{"compound": "orthorhombic IrCoSi2", "space_group": "Pmn21", "method": "MACE-MPA-0 (machine-learned potential)", "remark": "doubtful: it relaxed to a cell whose proportions differ from the given one's by over 8%; without LO-TO splitting", "highest optical phonon frequency at Γ [1/cm]": 458}
{"compound": "orthorhombic HfScB2", "space_group": "Pmc21", "method": "PET-MAD-S 1.6 (machine-learned potential)", "volume per atom [Å^3/atom]": 13.1}
{"compound": "orthorhombic Hf2ZrNbSi4", "space_group": "Pmm2", "method": "LAK", "DOS within ~0.2 eV of E_F [states/eV per atom]": 0.397}
{"compound": "orthorhombic ordered WS1.5Te0.5", "space_group": "Pmc21", "system": "-1.2% [100] uniaxial strain", "method": "PBE+D3(BJ)", "harmonic mean of the directional hole effective masses [mₑ]": 0.874, "strain energy E_s [meV/atom]": 1.924, "uniaxial stress (+ tensile, − compressive) [GPa]": -2.619}
{"compound": "marcasite RuP2", "method": "r2SCAN", "bulk modulus B_0 [GPa]": 201}
{"compound": "rhombohedral NiCuAl2", "space_group": "R3m", "method": "PBE", "product of resistivity and electron mean free path along the c direction [10⁻¹⁶ Ω m²]": 10.36}
{"compound": "hexagonal MoSn2", "space_group": "P6222", "system": "(0001)-plane biaxial strain: +1.6%, cell clamped out of plane", "method": "HSE06", "remark": "doubtful: the step to a band edge, which was taken from another method's bands, may not hold here", "theoretical electronic band gap [eV]": 0.65}
{"compound": "NbWReS6", "system": "ultrathin sheet, uniaxial strain of +1% in the sheet plane, transverse to the shortest primitive vector", "method": "LDA", "VBM depth below vacuum [eV]": 5.97}